First-principles data

crystal  space group  case  method  result
hexagonal MgTe (magnesium telluride)  No. 186  (10-10) surface plane, 8.0 Å thin film  SevenNet-l3i5 (machine-learned potential)  surface energy 0.33 J/m²
In5P2As3  Cm  -  DFT-PBE  lattice constant a 7.464 Å; lattice constant b 21.57 Å; lattice constant c 4.302 Å
monoclinic MgGeO3 (magnesium metagermanate)  No. 12  (1 0 0) surface plane, 12.4 Å thin film  revPBE  ionization potential 7.64 eV
S2 Se1 Te1 Zr2  -  freestanding sheet  HSE03  ionization potential 5.64 eV
ZrSiN2O  Cm  -  DFT (LDA)  mean distance from Zr to its 4 nearest neighbours 2.057 Å
cubic Ga2 Ir1 Li1  No. 225  (1 1 0) surface plane, 8.5 Å thin film  DFT-PBEsol  surface energy 1.15 J/m²
ZrN (zirconium(III) nitride)  -  (10-10) surface slab, approx. thickness 11 Å, As instead of the outermost N  DFT-PBE  density of states within about 0.2 eV of the Fermi level 0.490 states/eV per atom
tetragonal Ge1 O4 Ti1  No. 88  (0 0 1) surface plane, 10.2 Å thin film  MS2  ionization potential 7.42 eV